{"compound": "Ta2WMo6", "space_group": "C2/m", "method": "r²SCAN", "theoretical band gap [eV]": 0.00}
{"compound": "C4H20B4I2N2O6", "space_group": "P-1", "system": "at 3 GPa", "method": "rVV10", "remark": "doubtful", "mean electron mass [electron masses]": 8.78}
{"compound": "Ca8Rh", "space_group": "Fm-3m", "method": "PBEsol", "energy of formation [eV per atom]": -0.12}
{"compound": "Ga6AlN2P5", "space_group": "Cm", "method": "GFN1-xTB (tight binding)", "volume [Å³ per atom]": 19.5}